CHf2N2Ti in Imm2, #44 by SevenNet-l3i5 (machine-learned potential) (remark: without LO-TO splitting) => maximum zone-center phonon frequency (no LO-TO splitting) 601 cm⁻¹